r²SCAN ΔSCF on r²SCAN+rVV10 geometries gives an O atom (in a molecule with no bond to the surface; bonded to S; accepting 2 H bonds from O) of intact adsorbed MeSO3H on (101) face of alpha-cristobalite SiO2 carrying 4.9 hydroxyls per square nanometre as single silanols (coverage 0.61 per nm²) (remark: its lab check passed, but had no case like this) an E_B(O 1s) (adsorbate-free surface E_vac = 0, calibrated to one experimental line) of 537.99 eV, an O 1s CLS relative to the substrate component of 0.02 eV, an initial-state O 1s chemical shift referenced to the substrate signal of 0.01 eV and an O 1s core-level shift from the substrate line (final-state part only) of 0.01 eV.